We ran r2SCAN+rVV10 on Ba2CdAsP (Cmc2_1, orthorhombic) and found that its theoretical density is 5.24 g/cm3, its E_hull (compound itself excluded from the hull) is -3 meV atom⁻¹ and its cohesive energy E_c is 3.61 eV/atom. When SrCo12B6 (R-3m, rhombohedral) is calculated with r²SCAN, the theoretical density is 7.50 g/cm3, the E_hull (compound itself excluded from the hull) is 22 meV atom⁻¹, the cohesive energy E_c is 5.21 eV/atom and the DOS(E_F) is 0.47 per eV per atom. We ran r²SCAN on La2GaN3 (Cmc2_1, orthorhombic) and found that its theoretical density is 6.51 g/cm3 and its cohesive energy E_c is 5.35 eV/atom. In experiments on La2GaN3 (phase not stated), the density is 6.97 g/cm³ (167 K, calculated from X-ray cell). When ordered Hf0.75Ti0.25O2 (I-42m, tetragonal) is calculated with r²SCAN, the theoretical density is 9.04 g/cm3, the E_hull (compound itself excluded from the hull) is 35 meV atom⁻¹ and the cohesive energy E_c is 7.52 eV/atom. We ran r²SCAN on Ga3S4 (Fd-3m) and found that its theoretical density is 4.19 g/cm3, its E_hull (compound itself excluded from the hull) is 189 meV atom⁻¹, its cohesive energy E_c is 3.52 eV/atom and its DOS(E_F) is 0.24 per eV per atom. We ran r2SCAN+rVV10 on TlPb6Bi3 (R-3m, rhombohedral) and found that its theoretical density is 11.25 g/cm3, its E_hull (compound itself excluded from the hull) is 63 meV atom⁻¹, its cohesive energy E_c is 2.81 eV/atom and its DOS(E_F) is 0.49 per eV per atom. When Lu3CuO6 (P-1, triclinic) is calculated with r2SCAN+U, the theoretical density is 9.32 g/cm3 and the E_hull (compound itself excluded from the hull) is 34 meV atom⁻¹. We ran r²SCAN on LaFe6Pd2TlSb24 (R-3) and found that its theoretical density is 8.09 g/cm3, its E_hull (compound itself excluded from the hull) is 23 meV atom⁻¹ and its cohesive energy E_c is 3.17 eV/atom. When Cu3Hg (P6_3/mmc, hexagonal) is calculated with r²SCAN, the theoretical density is 11.81 g/cm3, the cohesive energy E_c is 2.93 eV/atom and the DOS(E_F) is 0.26 per eV per atom. We ran r²SCAN on PtAlO2 (R-3m, rhombohedral) and found that its theoretical density is 10.17 g/cm3, its E_hull (compound itself excluded from the hull) is -9 meV atom⁻¹, its cohesive energy E_c is 5.94 eV/atom and its DOS(E_F) is 0.12 per eV per atom. We ran GGA-PBEsol on La8Mg2P3S6 (R-3m, rhombohedral) and found that its theoretical density is 5.27 g/cm3, its E_hull (compound itself excluded from the hull) is 12 meV atom⁻¹ and its DOS(E_F) is 0.45 per eV per atom. When Sr3Ga2O6 (I4/mmm, tetragonal) is calculated with r²SCAN, the theoretical density is 5.53 g/cm3, the E_hull (compound itself excluded from the hull) is 16 meV atom⁻¹ and the cohesive energy E_c is 5.20 eV/atom.